Calculated properties

compound; system; functional; shortest bond from adsorbate N to surface Mo [Å]; longest C-C bond length within the adsorbate [Å]; C-N bond length within the adsorbate [Å]
(CH3)3CNH2 adsorbed on Mo(110) precovered with 3.6 PF3 per nm²; 1.12 nm² cell; rev-vdW-DF2; 2.31; 1.54; 1.52